SrSb [P6_3/mmc, hexagonal] | PBEsol (remark: without LO-TO splitting) | highest phonon wavenumber at q = 0 (without LO–TO splitting) 137 cm-1
TaRb2CsTe4 [I-42m, tetragonal] | r2SCAN (remark: without LO-TO splitting) | highest phonon wavenumber at q = 0 (without LO–TO splitting) 211 cm-1
NbBrCl [P3m1, trigonal] | rVV10 (remark: doubtful: the cells may be in different spin or electronic states, so their differences needn't come from the stated change; without LO-TO splitting) | highest phonon wavenumber at q = 0 (without LO–TO splitting) 286 cm-1
AlV2C MAX phase, -1.5% biaxial strain parallel to (11-20), zero out-of-plane strain | HSE06 (remark: without LO-TO splitting) | highest phonon wavenumber at q = 0 (without LO–TO splitting) 742 cm-1
Au3K3H4F2 [Cm, monoclinic] | r2SCAN (remark: without LO-TO splitting) | highest phonon wavenumber at q = 0 (without LO–TO splitting) 2312 cm-1
WAs2 [P-6m2] | r2SCAN (remark: without LO-TO splitting) | highest phonon wavenumber at q = 0 (without LO–TO splitting) 319 cm-1
In4GaAsSb4 [R3m] | r2SCAN (remark: without LO-TO splitting) | highest phonon wavenumber at q = 0 (without LO–TO splitting) 211 cm-1
Mo5Ta [P2/m, monoclinic], +1% [100] uniaxial strain | CHGNet 0.3.0 (machine-learned potential) (remark: without LO-TO splitting) | highest phonon wavenumber at q = 0 (without LO–TO splitting) 157 cm-1
Zn2Ni4La [I4/mmm, tetragonal] | PET-OMat-S (machine-learned potential) (remark: without LO-TO splitting) | highest phonon wavenumber at q = 0 (without LO–TO splitting) 254 cm-1
SnGaNa [P6_3/mmc, hexagonal] | PBEsol (remark: without LO-TO splitting) | highest phonon wavenumber at q = 0 (without LO–TO splitting) 235 cm-1
ordered Zr2Ge0.5Si0.5 [I422, tetragonal], (100) biaxial strain, ε = -1.5% | r2SCAN (remark: without LO-TO splitting) | highest phonon wavenumber at q = 0 (without LO–TO splitting) 332 cm-1
Nb3Si5As [C2, monoclinic] | PET-OMat-S (machine-learned potential) (remark: without LO-TO splitting) | highest phonon wavenumber at q = 0 (without LO–TO splitting) 380 cm-1
TlCs3F4 [R3m, rhombohedral], +2% biaxial strain parallel to (0001), zero out-of-plane strain | r2SCAN (remark: without LO-TO splitting) | highest phonon wavenumber at q = 0 (without LO–TO splitting) 216 cm-1
SnNb2Ti [P4_2/mmc, tetragonal] | MACE-MPA-0 (machine-learned potential) (remark: without LO-TO splitting) | highest phonon wavenumber at q = 0 (without LO–TO splitting) 261 cm-1
A15 V3Sn [Pm-3n], +1% biaxial strain in the (001) plane | CHGNet 0.3.0 (machine-learned potential) (remark: without LO-TO splitting) | highest phonon wavenumber at q = 0 (without LO–TO splitting) 220 cm-1
IrMoWTi [F-43m, cubic] | PBEsol (remark: without LO-TO splitting) | highest phonon wavenumber at q = 0 (without LO–TO splitting) 248 cm-1